DFT results

Q: What does DFT (r2SCAN) give for an ordered alloy formed by replacing 1 out of every 8 Ga atoms with Fe in GaN [P6$_3$mc, hexagonal] (WZ structure, P3m1 Ga$_7$FeN$_8$ cell, charge state q = 0, tension ∥ [0001], other σ$_{ij}$ = 0)?
A: The distance between the Ga-N neighbours that the load stretches most (at 0% tensile strain) is 1.957 Å, the distance between the Ga-N neighbours that the load stretches most (at 1% tensile strain) is 1.967 Å, the distance between the Ga-N neighbours that the load stretches most (at 2.5% tensile strain) is 1.984 Å, the distance between the Ga-N neighbours that the load stretches most (at 5% tensile strain) is 2.019 Å, the distance between the Ga-N neighbours that the load stretches most (at 7.5% tensile strain) is 2.063 Å and the distance between the Ga-N neighbours that the load stretches most (at 10% tensile strain) is 2.118 Å.